r²SCAN on r²SCAN+rVV10 geometries gives intact adsorbed ZrCp(NMe2)3 on pristine MgO(100) (at a coverage of 0.71/nm²) (remark: a bond of the surface opens) a ΔE_vac relative to the adsorbate-free surface of 0.01 eV.

ωB97X-D3(BJ) gives gaseous WO2(NEtMe)2⁺ (doublet, cation of: bis(ethylmethylamido)dioxotungsten) a vibrational zero-point energy of 6.212 eV.